Task: estimate the PBE0 result for Cu2HgSiTe4 in C2, monoclinic (remark: doubtful: it includes the strain energy of another functional's geometry).
Answer: total-energy difference E − E(ordered I-42m) 16.84 meV per atom

Q: What does HSE give for Al2BiLaO6 in P4/nbm, tetragonal (remark: doubtful: it includes the strain energy of another functional's geometry)?
A: The total-energy difference E − E(ordered I-42m) is 2.783 meV per atom.

Q: What does WC give for ordered Hf0.75Zr0.25O2 in P-1, triclinic (remark: doubtful: it includes the strain energy of another functional's geometry)?
A: The total-energy difference E − E(ordered I-42m) is -0.129 meV per atom.

Task: estimate the PW91 result for CaO4Zn3 in Fmm2, orthorhombic (I-4 atomic arrangement) (remark: doubtful: it includes the strain energy of another functional's geometry).
Answer: total-energy difference E − E(ordered I-42m) 0.014 meV per atom

Task: estimate the PET-OMat-S (machine-learned potential) result for Li3SbTe4 in Amm2.
Answer: total-energy difference E − E(ordered I-42m) 13.34 meV per atom

Task: estimate the WC result for O6PbSrTi2 in P4/mmm, tetragonal (P4/mmm configuration, 67% heteroatomic pairs) (remark: doubtful: it includes the strain energy of another functional's geometry).
Answer: total-energy difference E − E(ordered I-42m) 0.150 meV per atom

Q: What does r²SCAN give for Cu2Se4SnZn in Pmm2, orthorhombic?
A: The total-energy difference E − E(ordered I-42m) is 28.57 meV per atom.

Task: estimate the GGA-PBE result for BaO6PbRu2 in P4/nbm, tetragonal (remark: doubtful: it includes the strain energy of another functional's geometry).
Answer: total-energy difference E − E(ordered I-42m) 6.118 meV per atom